First-principles data

We ran ωB97X-D3(BJ) on the gas-phase oxidative addition IrCp(CO) + Cl2 → IrCpCl2(CO) and found that its Hirshfeld atomic charge on iridium in reactant 1 is 0.03 e, its d(Cl–Cl) of the reacting bond in the second reactant is 1.98 angstrom, its order of the reacting chlorine-chlorine bond in the second reactant from Mayer analysis is 1.10 and its Hirshfeld charge q(Cl) at the reaction centre of the second reactant is 0 e. When the gas-phase oxidative addition of N2H4 to IrH(PF3)3 to form IrH(NH2)2(PF3)3 is calculated with ωB97X-D3(BJ), the Hirshfeld atomic charge on iridium in reactant 1 is -0.23 e, the d(N–N) of the reacting bond in the second reactant is 1.42 angstrom, the order of the reacting nitrogen-nitrogen bond in the second reactant from Mayer analysis is 1.08 and the Hirshfeld charge q(N) at the reaction centre of the second reactant is -0.23 e.